r2SCAN run on Sc3GeTe [P4/nmm] finished: calculated E_gap = 0.00 eV
r2SCAN run on CsLaCdTe3 [Cmcm] finished: crystal density = 5.17 g/cm3, energy relative to the most stable decomposition products = -22 meV atom⁻¹, cohesive energy per atom = 3.47 eV atom⁻¹; vs experiment: density = 5.404 g/cm³ (orthorhombic, calculated from X-ray cell)
r²SCANh run on Ba22PbHgW8O48 [P-1] finished: average volume per atom = 16.2 Å³ per atom
r²SCAN+rVV10 run on Cu2Ta3HS6 [P6_3/mcm] finished: crystal density = 7.82 g/cm3, energy relative to the most stable decomposition products = 97 meV atom⁻¹, cohesive energy per atom = 5.39 eV atom⁻¹
r2SCAN run on Fe3Co5 [Cmmm] finished: largest site-resolved magnetic moment = 3.05 μ_B, μ_0M = 2.35 T, abs(P(E_F)) = 58 %, energy advantage of parallel spin alignment over the best alternative arrangement = 139 meV per magnetic atom
r²SCAN+rVV10 run on VO(AsO4) [P4_2/mbc], (201) slab finished: surface energy = 0.68 J/m2
r²SCAN+rVV10 run on Zr2O2SeS [P4mm] finished: bulk elastic modulus = 168 GPa
r²SCAN+rVV10 run on KCu2SbSe4 [I-42m] finished: ΔH_f = -0.39 eV atom⁻¹
r2SCAN run on La2Th3O [C2/m] finished: shear modulus = 29 GPa, Young's modulus = 73 GPa
HSE06 run on Zn2(NH2)F3 [P2_1] finished: calculated smallest valence-to-conduction band separation at the same k-point = 5.40 eV, crystal density = 2.73 g/cm3, energy relative to the most stable decomposition products = 26 meV atom⁻¹
r²SCAN+rVV10 run on NaBaBi(BO3)2 [P-1] finished: magnetic moment per atom = 0.00 μB per atom
r2SCAN run on HfTa2C3 [Pmmn] finished: bulk elastic modulus = 307 GPa
r2SCAN run on FeGa5 [I4/mcm] finished: crystal density = 7.00 g/cm3, energy relative to the most stable decomposition products = 57 meV atom⁻¹, cohesive energy per atom = 3.15 eV atom⁻¹, DOS at E_F = 0.34 per eV per atom
r2SCAN run on ZnAl3SnAs5 [C222], neutral Zn vacancy finished: vacancy-induced change in total magnetic moment = 0.00 μ_B
r2SCAN run on InGaO3 [Pna2_1], (112) slab finished: surface energy = 1.28 J/m2
r2SCAN run on BeCdSi2As4 [I-4] finished: calculated E_gap = 1.44 eV
r²SCAN+rVV10 run on RbLa2PS2 [P-3m1] finished: ΔH_f = -2.06 eV atom⁻¹
HSE06 run on YInN2 [Pna2_1] finished: calculated smallest valence-to-conduction band separation at the same k-point = 2.78 eV, calculated band-gap energy (incl. SOC) = 2.59 eV, crystal density = 5.80 g/cm3, energy relative to the most stable decomposition products = 152 meV atom⁻¹
HSE06 run on Fe3Al2Si3O12 [Ia-3d] finished: ΔH_f = -2.57 eV atom⁻¹; vs experiment: formation enthalpy = -5265.5 kJ/mol (almandine, 298 K, assessed for consistency with phase equilibria)
r2SCAN run on PbSiC2 [P3m1], (01-11) surface (remark: may be polar) finished: surface energy = 0.52 J/m2
r2SCAN run on Y2Hf4Ga3N3 [Cmcm] finished: magnetic moment per atom = 0.00 μB per atom
r²SCAN+U run on MnP2O7 [P2_1] finished: shear modulus = 53 GPa, Young's modulus = 131 GPa
derived from the filling of voids (a learned potential's choice of filling) run on BaV(PO4)2 [C2/m], element: Li finished: Li insertion capacity = 70 mAh/g
r2SCAN run on MgTi8O6 [P2/m], (102) slab finished: surface energy = 1.44 J/m2
r2SCAN run on Cs11Sb3O13 [P-1] finished: crystal density = 4.69 g/cm3, energy relative to the most stable decomposition products = 8 meV atom⁻¹, cohesive energy per atom = 3.57 eV atom⁻¹
a learned potential, on a structure that the potential relaxed and DFT didn't run on Be7C2N2 [P-4m2] finished: V_MLIP (MLIP-relaxed geometry, not DFT-relaxed) = 6.76 Å³ per atom, energy of formation ΔE_f from a machine-learned interatomic potential at the geometry optimized with that potential rather than DFT = -0.657 eV atom⁻¹, ML-potential decomposition energy (negative if stable, structure relaxed by the potential and not by DFT) = 92 meV atom⁻¹
r²SCAN, without spin-orbit coupling, at 300 K run on Zn3Be8GaTe12 [P1] finished: DOS effective mass of electrons m_de = 3.10 m₀, hole DOS mass = 4.27 m₀
r2SCAN run on Ta5CuAu3 [I4mm] finished: magnetic moment per atom = 0.00 μB per atom
r2SCAN run on Mn2Co8Ir10B [R-3m] finished: shear modulus = 126 GPa, Young's modulus = 325 GPa
r2SCAN run on SiO2 [Ia-3] finished: ΔH_f = -3.00 eV atom⁻¹; vs experiment: SiO2 (phase not stated): formation enthalpy = -910.9 kJ/mol (298 K)
HSE06 run on ScRhTe [P6_3mc] finished: calculated smallest valence-to-conduction band separation at the same k-point = 0.28 eV, calculated band-gap energy (incl. SOC) = 0.00 eV
r²SCAN+rVV10 run on La2ON [I41/amd], (101) surface finished: surface energy = 1.20 J/m2